Compound  Symmetry  Case  Functional  Cell volume per atom [Å³/atom]
TiGeSi  #43  -  PBEsol  15
Hf2Zr  #191  no spin  r²SCAN  23